Calculated properties

| Crystal | Case | Functional | Remark | Result |
|---|---|---|---|---|
| bare Mo(110) | reaction Hf(NMe2)4 → Hf(NMe2)3* + NMe2* (Hf(NMe2)4 = tetrakis(dimethylamido)hafnium) at a full inhibitor layer of ethanol (bound by EtOH → C2H5O* + ½ H2; 5.9 per nm²), less one molecule per cell,, 1.54 nm² cell | r²SCAN+rVV10 | the inhibitors move aside, over an unknown barrier; the reference layer relaxed to a lower form | d$_{TS}$(Hf–N), reacting atoms 2.90 angstrom; d$_{TS}$(N–Mo), reacting atoms 2.43 angstrom |
| bare Ru(0001) surface | reaction HfCp(NMe2)3 → Hf(C5H5)(NMe2)2* + NMe2* (HfCp(NMe2)3 = (cyclopentadienyl)tris(dimethylamido)hafnium) at a full inhibitor layer of methanethiol (bound by MeSH → CH3S* + ½ H2; 6.3 per nm²), less one molecule per cell,, 1.57 nm² surface unit cell | r²SCAN+rVV10 | the inhibitors move aside, over an unknown barrier | d$_{TS}$(Hf–N), reacting atoms 3.09 angstrom; d$_{TS}$(N–Ru), reacting atoms 2.08 angstrom |
| NH$_{2}$/NH-terminated amorphous Si$_{3}$N$_{4}$ (4.3 NH$_{2}$/nm², 4.3 NH/nm²) | reaction N-H* + HfCl4 → N-HfCl3* + HCl at a full inhibitor layer of hexafluoroacetylacetone (enol) (bound by Hhfac + NH2* → C5HO2F6* + NH3; 1.7 per nm²), 1.16 nm² surface unit cell | r²SCAN+rVV10 | one patch of a glass that a learned potential made; the slab has a lower form | d$_{TS}$(Hf–N), reacting atoms 2.07 angstrom; d$_{TS}$(N–H), reacting atoms 1.72 angstrom; d$_{TS}$(Hf–Cl), reacting atoms 3.78 angstrom; d$_{TS}$(H–Cl), reacting atoms 1.36 angstrom |
| amorphous InGaZnO4 with 6.9 OH per nm² | reaction [C6H6N]* + HfCl4 → Cl* + [C6H6N]HfCl3 at a full inhibitor layer of aniline (bound by aniline + OH* → C6H6N* + H2O; 4.3 per nm²), 1.16 nm² cell | r²SCAN+rVV10 | one patch of a glass that a learned potential made; the slab has a lower form | d$_{TS}$(Hf–N), reacting atoms 2.97 angstrom; d$_{TS}$(Cl–Ga), reacting atoms 3.61 angstrom; d$_{TS}$(Hf–Cl), reacting atoms 2.38 angstrom; d$_{TS}$(N–Ga), reacting atoms 1.94 angstrom |
| bare Cu(111) surface | reaction HfCp(NMe2)3 → Hf(C5H5)(NMe2)2* + NMe2* (HfCp(NMe2)3 = (cyclopentadienyl)tris(dimethylamido)hafnium) at a full inhibitor layer of diethyl sulfide (bound by Et2S → C4H9S* + ½ H2; 2.7 per nm²), 1.48 nm² surface unit cell | r²SCAN+rVV10 | the inhibitors move aside, over an unknown barrier | d$_{TS}$(Hf–N), reacting atoms 3.22 angstrom; d$_{TS}$(N–Cu), reacting atoms 2.11 angstrom |
| bare W(110) | reaction Hf(NMe2)4 → Hf(NMe2)3* + NMe2* (Hf(NMe2)4 = tetrakis(dimethylamido)hafnium) at a full inhibitor layer of butyl(dimethylamino)dimethylsilane (bound by SiMe2(nBu)(NMe2) → SiC8H20N* + ½ H2; 2.0 per nm²), 1.48 nm² cell | r²SCAN+rVV10 | - | d$_{TS}$(Hf–N), reacting atoms 3.21 angstrom; d$_{TS}$(N–W), reacting atoms 2.15 angstrom |